{"formula": "reaction Al(iPr-amd)(C2H5)2* → Al(iPr-amd)(C2H5)* + C2H5* on Al-terminated Ni2Al3(10-11)", "case": "iPr-amd: N,N'-diisopropylacetamidinate", "xc": "rev-vdW-DF2", "Al-C bond length in the transition state (breaking bond) [Å]": 2.33, "ν_imag of the transition state (magnitude, slab frozen) [1/cm]": 251, "q_Bader(ads) at the TS [e]": -1.95, "ZPE correction to E_a,fwd [eV]": -0.05}
{"formula": "reaction Al(CH3CH(CH2)CH3)2F* → Al(CH3CH(CH2)CH3)F* + CH3CH(CH2)CH3* on Al-terminated D023-ZrAl3(110)", "xc": "rev-vdW-DF2", "Al-C bond length in the transition state (breaking bond) [Å]": 2.43, "ν_imag of the transition state (magnitude, slab frozen) [1/cm]": 74, "q_Bader(ads) at the TS [e]": -1.14, "ZPE correction to E_a,fwd [eV]": -0.01}